Simulation summary

1. GaSiS$_3$ (P$\bar{3}$1m), at a temperature of 300 K: r²SCAN+rVV10 frequency at 50% cumulative lattice thermal conductivity 43 cm⁻¹, frequency at 90% cumulative lattice thermal conductivity 143 cm⁻¹